First-principles data

gas-phase oxidative-addition pathway from Rh(CH2CHCH2)(CO) + HF to RhH(CH2CHCH2)F(CO); ωB97X-D3(BJ); ΔS‡(298 K, 1 bar) relative to separated reactants on the singlet surface -141.9 J/(mol K); ZPE(TS) − ΣZPE(isolated reactants) for the singlet path -1.5 kJ mol⁻¹
the gas-phase protolysis Co(EtCp)2 + N2H4 → Co(NH2NH)(EtCp) + EtCpH, EtCpH: 1-ethylcyclopentadiene; ωB97X-D3(BJ); entropy change from separated reactants to the transition state on the doublet potential energy surface at 298 K and 1 bar -168.1 J/(mol K); ZPE contribution to ΔH‡ relative to the separated reactants on the doublet surface -3.9 kJ mol⁻¹